Crystal & Symmetry & Case & Method & Remark & Result \\
\hline
zirconium mononitride & P6$_3$/mmc & - & WC & - & density of states N(E) averaged over approximately E$_F$ ± 0.2 eV 0.302 states/eV per atom \\
HfTaC$_2$ (11-20) surface & R-3m & d$_{slab}$ = 8.0 Å & DFT-PBEsol & - & density of states N(E) averaged over approximately E$_F$ ± 0.2 eV 0.278 states/eV per atom \\
bcc niobium metal (1 1 1) surface & - & d$_{slab}$ = 3.8 Å & DFT-PBEsol & - & density of states N(E) averaged over approximately E$_F$ ± 0.2 eV 1.169 states/eV per atom \\
Ni$_2$InSn (1 1 0) surface & Fm-3m & d$_{slab}$ = 4.5 Å & vdW-DF-C09 & doubtful & density of states N(E) averaged over approximately E$_F$ ± 0.2 eV 0.543 states/eV per atom \\
AgIn (11-20) surface & P-6m2 & d$_{slab}$ = 6.5 Å & DFT-PBE & - & density of states N(E) averaged over approximately E$_F$ ± 0.2 eV 0.407 states/eV per atom \\
YCuAs$_2$ (1 0 0) surface & P4/nmm & d$_{slab}$ = 7.7 Å & DFT-PBEsol & - & density of states N(E) averaged over approximately E$_F$ ± 0.2 eV 0.359 states/eV per atom \\
nickel & - & (0001) thin film, approx. thickness 10 Å, Co instead of the outermost Ni & DFT-PBEsol & - & density of states N(E) averaged over approximately E$_F$ ± 0.2 eV 1.390 states/eV per atom; spin polarization P close to the Fermi level -77.04 %; largest on-site spin moment 1.753 Bohr magnetons \\
CSi$_2$ (1 1 0) surface & Imma & d$_{slab}$ = 11.3 Å & DFT-PBEsol & - & density of states N(E) averaged over approximately E$_F$ ± 0.2 eV 0.225 states/eV per atom \\
chromium metal & - & (111) thin film, approx. thickness 11 Å, Fe instead of the outermost Cr & rVV10 & doubtful & density of states N(E) averaged over approximately E$_F$ ± 0.2 eV 0.983 states/eV per atom; spin polarization P close to the Fermi level -8.10 %; largest on-site spin moment 2.051 Bohr magnetons \\
HfTa$_2$Si$_6$ (0 0 1) surface & C222 & d$_{slab}$ = 19.9 Å & DFT (LDA) & - & density of states N(E) averaged over approximately E$_F$ ± 0.2 eV 0.428 states/eV per atom \\
W$_2$Mo$_5$ (0 0 1) surface & C2/m & d$_{slab}$ = 15.5 Å & DFT-r2SCAN & - & density of states N(E) averaged over approximately E$_F$ ± 0.2 eV 0.673 states/eV per atom \\
LaCu$_2$Si$_2$ & I4/mmm & - & rSCAN & - & density of states N(E) averaged over approximately E$_F$ ± 0.2 eV 0.267 states/eV per atom \\
PdSi & P213 & (001) surface, 4.9 Å film & DFT-r2SCAN & doubtful & density of states N(E) averaged over approximately E$_F$ ± 0.2 eV 0.218 states/eV per atom \\
Ir$_4$Pd (1 0 0) surface & C2/m & d$_{slab}$ = 11.9 Å & DFT-r2SCAN & - & density of states N(E) averaged over approximately E$_F$ ± 0.2 eV 1.121 states/eV per atom \\
LiGeSi & R3m & (11-20) surface, 5.8 Å film & r²SCAN+D3(BJ)-ATM & - & density of states N(E) averaged over approximately E$_F$ ± 0.2 eV 0.237 states/eV per atom \\
Al3Ni & Pm-3m & - & DFT-PBEsol & - & density of states N(E) averaged over approximately E$_F$ ± 0.2 eV 0.486 states/eV per atom; average electron speed at the Fermi level 6.953 10⁵ m/s \\